At the DFT-PBEsol level, NbPd2 in Immm (+3% uniaxial strain along [100], other dimensions held) shows a density of states within about 0.2 eV of the Fermi level of 0.638 states/eV per atom, a mean Fermi velocity of 5.067 10⁵ m/s, an energy relative to the unstrained cell of 12.56 meV/atom and a uniaxial stress, positive in tension of 8.201 GPa.
At the HISS+SOC level, intermetallic NbNi₄ in I4/m, no. 87 shows a density of states within about 0.2 eV of the Fermi level of 0.516 states/eV per atom.
According to DFT-HSE06, NiRh7Pd2 in C2 (-0.8% biaxial strain in the (001) plane) (remark: doubtful: the cells may be in different spin or electronic states, so their differences needn't come from the stated change) has a density of states within about 0.2 eV of the Fermi level of 0.703 states/eV per atom, a spin polarisation near the Fermi level of -7.11 % and a largest spin moment on one atom of 1.315 μB.
According to DFT-PBEsol, titanium nickel germanide (TiNiGe) in P6̄2m, no. 189 (+1.6% biaxial strain in the (10-10) plane) has a density of states within about 0.2 eV of the Fermi level of 0.703 states/eV per atom, an energy relative to the unstrained cell of 5.797 meV/atom and a mean in-plane stress, positive in tension of 4.291 GPa.
According to DFT-PBEsol, Sb₂GaP₃ in Immm, no. 71 has a density of states within about 0.2 eV of the Fermi level of 0.405 states/eV per atom.
According to DFT-HSE06, intermetallic Co₂PdNi₆ in C2/m, no. 12 (remark: doubtful: the cell isn't fully relaxed) has a density of states within about 0.2 eV of the Fermi level of 0.343 states/eV per atom, a spin polarisation near the Fermi level of -33.87 % and a largest spin moment on one atom of 2.338 μB.
At the MS0 level, intermetallic MgTaCu₄ in F4̄3m, no. 216 shows a density of states within about 0.2 eV of the Fermi level of 0.636 states/eV per atom.
According to optB88-vdW, Au4Li3 in Immm has a density of states within about 0.2 eV of the Fermi level of 0.236 states/eV per atom.